Computed values

compound, space group, system, theory, remark, result
tetragonal ZrAl3, -, "(100) surface on top, current in-plane and orthogonal to [010], single-crystal, purely diffuse surfaces, Strukturbericht D0_23", r2SCAN + a Boltzmann size-effect model, not checked against measurements; its bulk resistivity comes from a calculation that missed its lab check, electrical resistivity as a 5 nm thin film at 295 K 41.8 micro-ohm cm; electrical resistivity as a 10 nm thin film at 295 K 30.9 micro-ohm cm; electrical resistivity as a 20 nm thin film at 295 K 24.1 micro-ohm cm
beta′-AgZn, Pm-3m, "(001) top surface, current along [100], single crystal with fully diffuse surfaces", r2SCAN + a Boltzmann size-effect model, not checked against measurements; its bulk resistivity comes from a calculation that missed its lab check, electrical resistivity as a 5 nm thin film at 295 K 13.3 micro-ohm cm; electrical resistivity as a 10 nm thin film at 295 K 9.43 micro-ohm cm; electrical resistivity as a 20 nm thin film at 295 K 7.36 micro-ohm cm
MoIr3, P63/mmc, "(10-11) top surface, current in that plane and perpendicular to [-12-10], single crystal with fully diffuse surfaces", r2SCAN + a Boltzmann size-effect model, not checked against measurements; its bulk resistivity comes from a calculation that missed its lab check, electrical resistivity as a 5 nm thin film at 295 K 27.7 micro-ohm cm; electrical resistivity as a 10 nm thin film at 295 K 21.0 micro-ohm cm; electrical resistivity as a 20 nm thin film at 295 K 17.6 micro-ohm cm
alpha-ThSi2-type LaSi2, -, "single-crystalline, (111) top surface, in-plane current with I ⟂ [1-10], specularity parameter p = 0 at all surfaces", r2SCAN + a Boltzmann size-effect model, not checked against measurements; its bulk resistivity comes from a calculation that missed its lab check, electrical resistivity as a 5 nm thin film at 295 K 39.4 micro-ohm cm; electrical resistivity as a 10 nm thin film at 295 K 31.7 micro-ohm cm; electrical resistivity as a 20 nm thin film at 295 K 27.7 micro-ohm cm
V2B3, Cmcm, "monocrystalline with (001) top facet, current flow along [100], zero surface specularity", r2SCAN + a Boltzmann size-effect model, not checked against measurements; its bulk resistivity comes from a calculation that missed its lab check, electrical resistivity as a 5 nm thin film at 295 K 26.9 micro-ohm cm; electrical resistivity as a 10 nm thin film at 295 K 19.8 micro-ohm cm; electrical resistivity as a 20 nm thin film at 295 K 16.1 micro-ohm cm
Heusler InAg2Li, -, "single-crystalline, (001) top surface, in-plane current with I ⟂ [110], specularity parameter p = 0 at all surfaces", r2SCAN + a Boltzmann size-effect model, not checked against measurements; its bulk resistivity comes from a calculation that missed its lab check, electrical resistivity as a 5 nm thin film at 295 K 17.8 micro-ohm cm; electrical resistivity as a 10 nm thin film at 295 K 12.8 micro-ohm cm; electrical resistivity as a 20 nm thin film at 295 K 10.0 micro-ohm cm
NiAs-type BiPt, -, "single-crystalline, specularity parameter p = 0, average over crystal orientations", RPBE + a Boltzmann size-effect model, not checked against measurements; its bulk resistivity comes from a calculation that missed its lab check, electrical resistivity as a 5 nm thin film at 295 K 22.9 micro-ohm cm; electrical resistivity as a 10 nm thin film at 295 K 17.8 micro-ohm cm; electrical resistivity as a 20 nm thin film at 295 K 15.2 micro-ohm cm; electrical resistivity as a 50 nm thin film at 295 K 13.6 micro-ohm cm
Zn2AuAg, Fm-3m, "monocrystalline with (110) top facet, current flow along [1-10], zero surface specularity", r2SCAN + a Boltzmann size-effect model, not checked against measurements; its bulk resistivity comes from a calculation that missed its lab check, electrical resistivity as a 5 nm thin film at 295 K 12.6 micro-ohm cm; electrical resistivity as a 10 nm thin film at 295 K 9.72 micro-ohm cm; electrical resistivity as a 20 nm thin film at 295 K 8.08 micro-ohm cm
Ir3Hf, Pm-3m, "single-crystalline, specularity parameter p = 0, average over crystal orientations", r2SCAN + a Boltzmann size-effect model, not checked against measurements; its bulk resistivity comes from a calculation that missed its lab check, electrical resistivity as a 5 nm thin film at 295 K 19.2 micro-ohm cm; electrical resistivity as a 10 nm thin film at 295 K 15.0 micro-ohm cm; electrical resistivity as a 20 nm thin film at 295 K 12.7 micro-ohm cm; electrical resistivity as a 50 nm thin film at 295 K 11.4 micro-ohm cm